Task: estimate the r2SCAN result for NiTiSrP2 (No. 119).
Answer: L* 71, CIELAB a* -4, color parameter b* 6 and colour coordinate C* (CIELAB) 7

Task: estimate the r2SCAN result for Na2Cd3(P2O7)2 (P-1).
Answer: bulk modulus divided by modulus of rigidity 2.35, longitudinal sound velocity 5.29 km/s, transverse sound velocity 2.76 km/s, mean sound velocity v_m 3.08 km/s, Debye temperature 398 K and κ_min 1.1 W/(m·K)

Q: What does r2SCAN give for CuRb2F6 (No. 139)?
A: The absolute value of eQV_zz/h at the copper nucleus is 75.7 MHz and the highest nuclear quadrupole resonance frequency of copper is 37.9 MHz.

Task: estimate the r2SCAN result for SnZr5Sb3 (No. 193).
Answer: average Bader volume per Zr atom 16.8 Å^3, average Bader volume per Sn atom 25.0 Å^3 and average Bader volume per Sb atom 29.9 Å^3

Task: estimate the r2SCAN result for Rh7La4Sb6 (No. 229).
Answer: average Bader charge of La 1.54 e, average Bader charge of Rh -0.66 e and average Bader charge of Sb -0.26 e

Task: estimate the r²SCAN+rVV10 result for Sr2BiS4 (Pbam).
Answer: PDOS(E_F) of strontium 4d orbitals per eV per atom of Sr 0.11, PDOS(E_F) of bismuth 6s orbitals per eV per atom of Bi 0.53, PDOS(E_F) of bismuth 6p orbitals per eV per atom of Bi 0.038 and PDOS(E_F) of sulfur 3p orbitals per eV per atom of S 0.71

Q: What does r2SCAN give for InZn2Sr2 (No. 65)?
A: The real permittivity ε′ at 633 nm is -6.3 and the imaginary part of the dielectric function at 633 nm is 8.0.

Q: What does r2SCAN give for SrCa2Ag2Ge2 (R-3m)?
A: The electric field gradient V_zz at Sr is -0.65 ×10²¹ V/m², the η_Q(Sr) is 0.00, the absolute value of eQV_zz/h at the strontium nucleus is 4.77 MHz, the highest nuclear quadrupole resonance frequency of strontium is 0.795 MHz, the electric field gradient V_zz at Ca is 1.16 ×10²¹ V/m² and the η_Q(Ca) is 0.00.

Task: estimate the r2SCAN result for Y8GeSe3S3 (No. 166).
Answer: L* 65, CIELAB a* 4, color parameter b* 11 and colour coordinate C* (CIELAB) 11

Q: What does r2SCAN give for Zr4HfMg2 (No. 65)?
A: The R at λ = 450 nm is 59 %, the R at λ = 550 nm is 61 %, the R at λ = 633 nm is 64 % and the R at λ = 650 nm is 64 %.

Q: What does r2SCAN give for Fe4VHf3 (No. 123)?
A: The average Bader charge of Hf is 1.25 e, the average Bader charge of V is 0.78 e and the average Bader charge of Fe is -1.14 e.

Task: estimate the r²SCAN+rVV10 result for Cs4CaCl6 (R-3c).
Answer: energy above the convex hull 10 meV per atom, cohesive energy E_c 3.69 eV atom⁻¹ and density ρ 3.28 g/cm^3

Q: What does HSE06 give for SnScCuSe3 (No. 11)?
A: The calculated direct gap E_g^dir is 1.73 eV, the calculated fundamental gap including spin–orbit effects is 1.51 eV and the calculated minimum direct band gap with spin-orbit coupling is 1.71 eV.

Q: What does r²SCAN shifted to the HSE06 gap give for ordered CuTe0.5Se1.5 (No. 9)?
A: The refractive index for 589 nm light polarised at an angle of 9° to the a-axis is 3.89, the index of refraction for b-polarized light (589 nm) is 4.47 and the n(589 nm) nearly ⊥ ab is 4.26.

Task: estimate the r²SCAN shifted to the HSE06 gap result for CaZn7O8 (P3m1).
Answer: optical absorption edge at 1 μm⁻¹ (direct transitions only) 2.83 eV, calculated absorption edge offset above E_g 0.01 eV, optical absorption edge at 10 μm⁻¹ (direct transitions only) 3.47 eV, direct optical absorption coefficient α at λ = 589 nm 0.00 per μm and photovoltaic efficiency limit of a 0.5 μm film from direct optical transitions 6.7 %

Q: What does r2SCAN give for zinc-blende beryllium sulphide?
A: The electron DOS effective mass is 0.84 m0, the effective density of states in the conduction band at 300 K is 1.9e+19 per cm³, the energy offset of the second conduction band from the first is 1.75 eV, the effective mass of a hole (m*_h) is 0.68 m0, the valence-band density-of-states effective mass is 2.3 m0 and the effective density of states for holes at T = 300 K is 8.6e+19 per cm³.